Compound  Space group  System  expt.  Method  Result
Fe10Ti3Si7  I4/mmm, no. 139  -  -  GGA-PBE  D_calc 6.72 g/cc; formation energy ΔE_cp relative to the most competing phases 6 meV atom⁻¹; cohesive energy 5.46 eV/atom; total density of states (TDOS) at E_F 0.17 per eV per atom
NiNaAs  P63/mmc, no. 194  -  -  r²SCAN  D_calc 4.48 g/cc; formation energy ΔE_cp relative to the most competing phases 142 meV atom⁻¹; cohesive energy 3.15 eV/atom; total density of states (TDOS) at E_F 0.66 per eV per atom
ZnPrH  P4/mmm, no. 123  -  -  r²SCAN  D_calc 6.76 g/cc; total density of states (TDOS) at E_F 0.328 per eV per atom
Ni3Mg2Ag4O8  P2/m, no. 10  -  -  r²SCAN  D_calc 6.65 g/cc; formation energy ΔE_cp relative to the most competing phases 47 meV atom⁻¹; cohesive energy 4.26 eV/atom; total density of states (TDOS) at E_F 0.18 per eV per atom
W3Ba2K2O12  P1, no. 1  -  -  GGA-PBEsol  D_calc 4.72 g/cc
Mg2NCl  P3m1, no. 156  -  -  r²SCAN  D_calc 2.75 g/cc; cohesive energy 3.75 eV/atom
Te2Se  C2  -  -  r2SCAN+rVV10  D_calc 5.90 g/cc; cohesive energy 2.59 eV/atom
Bi2Th  P4/nmm, no. 129  -  -  r2SCAN+rVV10  D_calc 11.34 g/cc; formation energy ΔE_cp relative to the most competing phases -56 meV atom⁻¹; cohesive energy 4.53 eV/atom; total density of states (TDOS) at E_F 0.35 per eV per atom
Ni9LuCa2  R-3m, no. 166  -  -  r²SCAN  D_calc 7.78 g/cc; formation energy ΔE_cp relative to the most competing phases 5 meV atom⁻¹; cohesive energy 4.41 eV/atom; total density of states (TDOS) at E_F 0.62 per eV per atom
IrRhFe  Cmmm, no. 65  -  -  r²SCAN  D_calc 14.44 g/cc; cohesive energy 5.85 eV/atom; total density of states (TDOS) at E_F 0.846 per eV per atom
Ga2Ca3P4  Pnnm, no. 58  -  Ga2Ca3P4 (monoclinic, C2/c): density = 3.174 g/cm³ (single crystal, 200 K, X-ray density)  r²SCAN  D_calc 3.21 g/cc; formation energy ΔE_cp relative to the most competing phases -7 meV atom⁻¹; cohesive energy 3.88 eV/atom
RePdCl6  R-3, no. 148  -  -  r2SCAN+rVV10  D_calc 4.92 g/cc; cohesive energy 3.36 eV/atom
Li2TeI6  R-3, no. 148  -  -  optB86b-vdW  D_calc 4.83 g/cc; formation energy ΔE_cp relative to the most competing phases -30 meV atom⁻¹
half-Heusler TaCoSn  F-43m  -  -  r2SCAN+rVV10  D_calc 11.59 g/cc; formation energy ΔE_cp relative to the most competing phases -129 meV atom⁻¹; cohesive energy 5.87 eV/atom
aragonite CaCO3  -  -  density = 2.95 g/cm³ (aragonite); CaCO3 (R-3c): cohesive energy = 2849.3 kJ/mol (298 K, enthalpy of atomisation at 298.15 K)  r²SCAN  D_calc 2.97 g/cc; formation energy ΔE_cp relative to the most competing phases -223 meV atom⁻¹; cohesive energy 6.08 eV/atom
VTaHf2O6  P-1, no. 2  -  -  GGA-PBE  D_calc 8.19 g/cc; formation energy ΔE_cp relative to the most competing phases 202 meV atom⁻¹; cohesive energy 7.19 eV/atom
FeLiRb2Cl6  Fm-3m, no. 225  -  -  r2SCAN+U+rVV10  D_calc 3.09 g/cc
PtNi2BaO6  P312, no. 149  -  -  PBE+U  D_calc 6.09 g/cc; total density of states (TDOS) at E_F 0.32 per eV per atom
Au3Tm  Cmcm, no. 63  -  -  GGA-PBE  D_calc 16.02 g/cc; formation energy ΔE_cp relative to the most competing phases 24 meV atom⁻¹; total density of states (TDOS) at E_F 0.39 per eV per atom
Co4Ti4Si7  I4/mmm, no. 139  -  -  r²SCAN  D_calc 5.50 g/cc; formation energy ΔE_cp relative to the most competing phases -42 meV atom⁻¹; cohesive energy 5.39 eV/atom; total density of states (TDOS) at E_F 0.42 per eV per atom
IrPSe  Pmn21, no. 31  -  IrPSe (pyrite-type derivative): density = 10.3 g/cm³ (298 K, ordered, X-ray density)  r²SCAN  D_calc 9.80 g/cc; formation energy ΔE_cp relative to the most competing phases 48 meV atom⁻¹; cohesive energy 5.06 eV/atom
MoNbRbO4  Pm, no. 6  no spin  -  r2SCAN+rVV10  D_calc 5.56 g/cc; cohesive energy 5.96 eV/atom
NiLaP  I41md, no. 109  -  -  GGA-PBE  D_calc 6.59 g/cc; formation energy ΔE_cp relative to the most competing phases 8 meV atom⁻¹; cohesive energy 5.34 eV/atom; total density of states (TDOS) at E_F 0.57 per eV per atom
BiTl3S3  R3m, no. 160  -  -  r2SCAN+rVV10  D_calc 7.81 g/cc; cohesive energy 3.11 eV/atom